Calculated properties

compound; symmetry; system; functional; remark; result
Ti2AlC; P63/mmc; In diffusion via vacancies, substitutional on the Al site, paired with V_Al; PBEsol on r2SCAN geometries; "not checked against measurements; activation energies built on it missed their lab check"; "migration energy in the (001) plane 0.85 eV; maximum saddle-point energy of the dopant-moving jumps, with the lowest dopant–vacancy pair as zero 0.72 eV"
Ti3SiC2; P63/mmc; vanadium diffusing interstitially; optB86b-vdW on r2SCAN geometries; not checked against measurements; "migration energy in the (001) plane 0.87 eV; solution energy at the highest saddle point, relative to bulk V 2.99 eV"
Mo2N; I41/amd; Pt diffusing interstitially; optB86b-vdW on r2SCAN geometries; "not checked against measurements; the host's order may not be its lowest; the perfect host can distort, which makes this less sure; a lower, disordered structure isn't counted"; "activation energy for migration in three dimensions 2.38 eV; solution energy at the highest saddle point, relative to bulk Pt 6.54 eV"
Ag; Fm-3m; Ti diffusion via vacancies, substitutional on the Ag site, paired with V_Ag; PBEsol on r2SCAN geometries; not checked against measurements; "activation energy for migration in three dimensions 0.97 eV; maximum saddle-point energy of the dopant-moving jumps, with the lowest dopant–vacancy pair as zero 0.97 eV; vacancy–solute binding energy, positive for attraction -0.03 eV"
Mo; Im-3m; Bi diffusion via vacancies, substitutional on the Mo site, paired with V_Mo; PBEsol on r2SCAN geometries; not checked against measurements; "activation energy for migration in three dimensions 1.85 eV; maximum saddle-point energy of the dopant-moving jumps, with the lowest dopant–vacancy pair as zero 0.33 eV; vacancy–solute binding energy, positive for attraction 0.95 eV"
diffusion of the interstitial H in bulk fluorite NiSi2; -; -; RPBE; not checked against measurements; migration barrier E_m 0.18 eV
diffusion of the pair of substitutional P and a vacancy on Si sites along the coincidence interface of C54 TiSi2(001) with Si-terminated 3C-SiC(111); -; matched at 3:7 surface cells, rotated by 10.7°, SiC strained by 1.6% and 1%, with a the shortest axis and c the longest; DFT-r2SCAN; "this method missed its lab check; an idealized interface"; "barrier height for diffusive migration along [110] 1.98 eV; E_m (in-plane, ⊥ [110]) 1.98 eV; lowest-direction migration energy relative to bulk 1.37 eV; migration barrier in the easiest direction minus the bulk's, plus the segregation energy -0.86 eV"
HfN; Fm-3m; Sn diffusion via vacancies, substitutional on the N site, paired with V_N; RPBE on r2SCAN geometries; "not checked against measurements; activation energies built on it missed their lab check"; "activation energy for migration in three dimensions 2.79 eV; maximum saddle-point energy of the dopant-moving jumps, with the lowest dopant–vacancy pair as zero 2.59 eV"
HfC; Fm-3m; Zn diffusion via vacancies, substitutional on the C site, paired with V_C; PBEsol on r2SCAN geometries; "not checked against measurements; activation energies built on it missed their lab check"; "activation energy for migration in three dimensions 3.68 eV; maximum saddle-point energy of the dopant-moving jumps, with the lowest dopant–vacancy pair as zero 2.08 eV"
cubic BAs; F-43m; Si diffusing interstitially, path: the lowest for long-range travel, charge 0; DFT-HSE06; not checked against measurements; diffusion barrier 1.90 eV
NbSi2; P6222; Cd diffusion via vacancies, substitutional on the Si site, paired with V_Si; DFT-r2SCAN; "not checked against measurements; activation energies built on it missed their lab check"; "energy barrier for migration parallel to [001] 0.97 eV; upper bound on the migration barrier for three-dimensional diffusion 1.02 eV; maximum saddle-point energy of the dopant-moving jumps, with the lowest dopant–vacancy pair as zero 0.53 eV"
diffusion of the pair of substitutional Sb and a vacancy on Si sites along the (112)[1-10] symmetric tilt grain boundary in C11b WSi2; -; -; RPBE; not checked against measurements; "barrier height for diffusive migration along [1-10] 2.99 eV; barrier height for diffusive migration along [11-1] 4.09 eV; lowest-direction migration energy relative to bulk 2.01 eV; migration barrier in the easiest direction minus the bulk's, plus the segregation energy -0.93 eV"
Re; P63/mmc; Cr diffusion via vacancies, substitutional on the Re site, paired with V_Re; optB86b-vdW on r2SCAN geometries; not checked against measurements; "activation energy for migration in three dimensions 1.47 eV; maximum saddle-point energy of the dopant-moving jumps, with the lowest dopant–vacancy pair as zero 1.14 eV; vacancy–solute binding energy, positive for attraction 0.08 eV"
diffusion of the pair of substitutional Cu and a vacancy on Ni sites in bulk MnP-type NiSi; -; -; DFT-r2SCAN; not checked against measurements; migration barrier E_m 2.49 eV
diffusion of the interstitial C along the coherent interface of C54 TiSi2(001) with O-terminated α-quartz SiO2(0001); -; matched at 1:1 surface cells, rotated by 0.1°, SiO2 strained by -2.9% and -3.4%, with a the shortest axis and c the longest; DFT-r2SCAN; "this method missed its lab check; an idealized interface"; "barrier height for diffusive migration along [110] 2.15 eV; E_m (in-plane, ⊥ [110]) 2.15 eV; lowest-direction migration energy relative to bulk 1.18 eV; migration barrier in the easiest direction minus the bulk's, plus the segregation energy -0.77 eV"
in-plane migration of the substitutional Cr plus Ni-site vacancy pair along the Σ3 (111)[1-10] symmetric tilt boundary of NiAl with the CsCl structure; -; -; RPBE; "not checked against measurements; a path might leave an antisite behind; a lower path may exist"; "barrier height for diffusive migration along [1-10] 2.27 eV; barrier height for diffusive migration along [11-2] 2.27 eV; lowest-direction migration energy relative to bulk -0.21 eV; migration barrier in the easiest direction minus the bulk's, plus the segregation energy -0.66 eV"
rutile GeO2; P42/mnm; Ag diffusing interstitially, path: the lowest for long-range travel along one line, charge +2; DFT-r2SCAN; not checked against measurements; "diffusion barrier 0.31 eV; ΔV_m (> 0 if the migration barrier rises under compression) -0.3 Å3"
Ti2AlN; P63/mmc; Cr diffusion via vacancies, substitutional on the Al site, paired with V_Al; RPBE on r2SCAN geometries; "not checked against measurements; activation energies built on it missed their lab check"; "migration energy in the (001) plane 0.78 eV; maximum saddle-point energy of the dopant-moving jumps, with the lowest dopant–vacancy pair as zero 0.67 eV"
NbAl3; I4/mmm; Re diffusion via vacancies, starting from Re_Al + V_Al, lowest-energy pair with Re moved to the Nb site; RPBE on r2SCAN geometries; "not checked against measurements; an upper bound; activation energies built on it missed their lab check"; "migration energy in the (001) plane 1.44 eV; upper bound on the migration barrier for three-dimensional diffusion 1.81 eV; maximum saddle-point energy of the dopant-moving jumps, with the lowest dopant–vacancy pair as zero 1.35 eV"
diffusion of the pair of substitutional Cu and a vacancy on Ru sites in bulk CsCl-type RuAl; -; -; DFT-r2SCAN; not checked against measurements; migration barrier E_m 2.27 eV
Os; P63/mmc; Mn diffusion via vacancies, substitutional on the Os site, paired with V_Os; DFT-r2SCAN; not checked against measurements; "migration energy in the (001) plane 3.01 eV; upper bound on the migration barrier for three-dimensional diffusion 3.14 eV; maximum saddle-point energy of the dopant-moving jumps, with the lowest dopant–vacancy pair as zero 1.41 eV; vacancy–solute binding energy, positive for attraction 0.13 eV"
diffusion of the pair of substitutional Nb and a vacancy on Al sites along the Σ3 (111)[1-10] symmetric tilt grain boundary in CsCl-type IrAl; -; -; DFT-PBEsol; not checked against measurements; "barrier height for diffusive migration along [1-10] 2.28 eV; barrier height for diffusive migration along [11-2] 2.28 eV; lowest-direction migration energy relative to bulk -1.52 eV; migration barrier in the easiest direction minus the bulk's, plus the segregation energy -2.04 eV"
MoSi2; I4/mmm; Be diffusion via vacancies, substitutional on the Si site, paired with V_Si; optB86b-vdW on r2SCAN geometries; "not checked against measurements; activation energies built on it missed their lab check"; "migration energy in the (001) plane 0.50 eV; upper bound on the migration barrier for three-dimensional diffusion 1.42 eV; maximum saddle-point energy of the dopant-moving jumps, with the lowest dopant–vacancy pair as zero 0.50 eV"
diffusion of the interstitial N along the coincidence interface of C54 TiSi2(001) with Ru(0001); -; matched at 1:3 surface cells, rotated by 29.9°, Ru strained by 2% and 1.4%, with a the shortest axis and c the longest; DFT-r2SCAN; "this method missed its lab check; an idealized interface"; "barrier height for diffusive migration along [110] 0.73 eV; E_m (in-plane, ⊥ [110]) 0.89 eV; lowest-direction migration energy relative to bulk -0.20 eV; migration barrier in the easiest direction minus the bulk's, plus the segregation energy -0.54 eV"